Calculated properties

With PET-OMAD-S (machine-learned potential), we obtain for RuB (ruthenium boride) (No. 71) a ΔE<sub>f</sub> of -0.3 eV atom⁻¹.